Simulation summary

1. tristrontium tungstate (space group No. 148), evaluated at temperature T = 600 K: r2SCAN meta-GGA phononic part of the thermal conductivity 2.8 W/(m·K), isotope-pure lattice thermal conductivity (LTC) 2.8 W/(m·K), lattice thermal conductivity of a polycrystal with 100 nm grains 2.1 W/(m·K), phonon thermal diffusivity Dph 1.1 mm²/s, heat capacity at constant volume (Cv) 2.44 MJ/(m³ K), heat-capacity-weighted phonon–phonon linewidth in per cent of frequency 5.2
2. SrTeO4 (space group Pbcn), at 600 K: r2SCAN meta-GGA phononic part of the thermal conductivity 1.6 W/(m·K), isotope-pure lattice thermal conductivity (LTC) 1.6 W/(m·K), lattice thermal conductivity of a polycrystal with 100 nm grains 1.4 W/(m·K), phonon thermal diffusivity Dph 0.65 mm²/s, heat capacity at constant volume (Cv) 2.47 MJ/(m³ K), heat-capacity-weighted phonon–phonon linewidth in per cent of frequency 3.9
3. CuCrSbO6 (space group P42nm), at 300 K: r2SCAN+U phononic part of the thermal conductivity 14 W/(m·K), isotope-pure lattice thermal conductivity (LTC) 14 W/(m·K), lattice thermal conductivity of a polycrystal with 100 nm grains 8.9 W/(m·K), phonon thermal diffusivity Dph 4.8 mm²/s, heat capacity at constant volume (Cv) 2.97 MJ/(m³ K), heat-capacity-weighted phonon–phonon linewidth in per cent of frequency 1.3
4. MnInCrS₄ (space group No. 74), evaluated at temperature T = 600 K: r2SCAN meta-GGA κ_lat (a axis) 4.6 W/(m·K), b-direction phonon thermal conductivity kph 3.8 W/(m·K), lattice thermal conductivity along the c axis 3.9 W/(m·K)